First-principles data

With RPBE at r2SCAN's lattice, we obtain for the C_{Si}–O_{N} complex in β-silicon nitride (P63/m) (charge -2, C1 symmetry, local vibrational mode: the 2nd highest of 2 found about its light atoms, in a phonon gap) (remark: its lab check passed, but had no case like this; may lie within the host's longitudinal optical band) a harmonic wavenumber of 755 cm-1.
With PBEsol at r2SCAN's lattice, we obtain for N on Si's site next to interstitial C in diamond cubic Si (Fd-3m) (charge -1, C1 symmetry, local vibrational mode: the 3rd highest of 5) a harmonic wavenumber (64-site cell, one k-point) of 664 cm-1.
Calculations on a H_{i} center in quartz (silica) (P3221) (charge -1, C1 symmetry, local vibrational mode: the 2nd highest of 3, a bend or wag of H across its bond to Si) with HSE06 at r2SCAN's lattice (remark: may lie within the host's longitudinal optical band) yield a harmonic wavenumber of 1287 cm-1.
Calculations on the band of the torsion of OH bonded to Hf (mixed with the Hf-O stretch of OH bonded to Hf; 4 modes per cell) at the reacting site before the step O-H* + HfI4 → O-HfI3* + HI on hydroxylated monoclinic HfO2(-111) slab carrying 2.3 bridging and 2.3 terminal OH groups per square nanometer (supercell cross-section 1.3 nm²) with GGA-PBEsol (remark: such values missed their lab check in r2SCAN+rVV10; less sure, as it couples to atoms that were held) yield a harmonic wavenumber (intensity-weighted mean) of 525 cm-1.